Formula & Symmetry & System & Theory & E$_{surf}$ [J m⁻²] \\
\hline
TiNb$_{2}$C$_{2}$(110) surface & C2/c, No. 15 & t$_{film}$ = 4.4 Å & DFT-PBEsol & 3.2 \\
PtNiSb$_{4}$(110) surface & P2/m, No. 10 & t$_{film}$ = 6.3 Å & MACE-MPA-0 (machine-learned potential) & 0.6 \\